- PbInGaO4 (Imma): DFT (r2SCAN) (remark: doubtful: the cell and its end members may not have kept one structure) energy of mixing from PbIn2O4 and PbGa2O4 in the Fd-3m structure -22.12 meV/atom